Computed values

| Compound | System | Method | Remark | Position of the 5th of 5 absorption peaks at the O K edge [eV] |
|---|---|---|---|---|
| amorphous 10:1:1 indium-gallium-zinc oxide | O atom (neighbours In at 2.05 Å (which has 5 O), In at 2.09 Å (6 O), In at 2.10 Å (4 O); 2.18 Å from the defect) at an O vacancy (charge +2; the missing O was bonded to 4 In; nearest metals In at 2.2 Å, In at 2.4 Å, In at 2.7 Å, In at 2.8 Å and In at 3.5 Å), 1 eV broadening, energies calibrated against the measured ZnO peak | LAK with a full core hole on r²SCAN geometries | such values missed their lab check; a learned potential made the glass | 546.8 |
| amorphous 1:3:6 indium-gallium-zinc oxide | O atom (neighbours Zn at 1.96 Å (which has 4 O), Zn at 1.97 Å (4 O), Ga at 2.01 Å (5 O), In at 2.13 Å (5 O)), quenched sample no. 5, free of defects, convolved with a 1 eV broadening function, energies calibrated on the observed peak of ZnO | r²SCAN with a full core hole | such values missed their lab check; a learned potential made the glass | 546.5 |